Simulation summary

* MoRh2Ir (Cmcm): r2SCAN unscreened Drude plasma energy 5.11 eV, minimum unscreened plasma energy over polarizations 4.75 eV, energy of the lowest-lying plasmon 10.43 eV, solar absorptance at zero transmittance 33 %, T_lum (film thickness 10 nm) 7 %, hyperbolic bandwidth 0.00 eV
* Ti6FeZn (I4/mmm): r2SCAN unscreened Drude plasma energy 3.05 eV, minimum unscreened plasma energy over polarizations 2.28 eV, energy of the lowest-lying plasmon 16.55 eV, quasi-static Q_LSPR (−ε1/ε2) at 633 nm 0.03, solar absorptance at zero transmittance 40 %, T_lum (film thickness 10 nm) 22 %
* Zr4CAs2N (P-3m1): r2SCAN unscreened Drude plasma energy 3.66 eV, minimum unscreened plasma energy over polarizations 2.55 eV, energy of the lowest-lying plasmon 19.44 eV, solar absorptance at zero transmittance 48 %, T_lum (film thickness 10 nm) 30 %, hyperbolic bandwidth 0.00 eV
* PdPtSe4 (C2/m): r²SCAN+rVV10 unscreened Drude plasma energy 3.04 eV, minimum unscreened plasma energy over polarizations 2.78 eV, energy of the lowest-lying plasmon 21.29 eV, solar absorptance at zero transmittance 42 %, T_lum (film thickness 10 nm) 18 %, hyperbolic bandwidth 0.00 eV
* Rh4AuZn5 (P4/mmm): r2SCAN unscreened Drude plasma energy 5.80 eV, minimum unscreened plasma energy over polarizations 4.96 eV, energy of the lowest-lying plasmon 17.76 eV, quasi-static Q_LSPR (−ε1/ε2) at 633 nm 0.23, solar absorptance at zero transmittance 36 %, T_lum (film thickness 10 nm) 26 %
* Ba2MgPt2 (Ibam): r2SCAN unscreened Drude plasma energy 2.60 eV, minimum unscreened plasma energy over polarizations 1.56 eV, energy of the lowest-lying plasmon 6.68 eV, solar absorptance at zero transmittance 55 %, T_lum (film thickness 10 nm) 39 %, hyperbolic bandwidth 0.00 eV
* CaPt4Tl (F-43m): r2SCAN unscreened Drude plasma energy 3.87 eV, energy of the lowest-lying plasmon 10.01 eV, solar absorptance at zero transmittance 41 %, T_lum (film thickness 10 nm) 17 %, average interband ε₂ between 800 and 2500 nm 39
* BaScSe2 (R-3m): r²SCAN+rVV10 unscreened Drude plasma energy 3.87 eV, minimum unscreened plasma energy over polarizations 3.71 eV, energy of the lowest-lying plasmon 1.73 eV, above-plasmon transparency window width 0.00 eV, solar absorptance at zero transmittance 62 %, T_lum (film thickness 10 nm) 88 %